crystal; symmetry; method; computed energy gap [eV]
Sn2Cu3Pd4; #12; HSE06 hybrid DFT; 0.00